Computed values

compound  symmetry  system  functional  Bader charge of the As atom (defect charge +3) [e]  Bader charge of the As atom (defect charge -1) [e]
BiSbTe3  P2/m  interstitial As, an ordered alloy  r2SCAN+rVV10  0.21  -0.32